Crystal, Symmetry, Functional, Interband ε2 (0.5 eV), Interband ε2 (0.75 eV), Interband ε2 (1 eV), Interband ε2 (1.25 eV), Interband ε2 (1.5 eV), Interband ε2 (2 eV)
CaAu4Ga4, P42/nmc, r²SCAN, 101, 68, 46, 35, 27, 21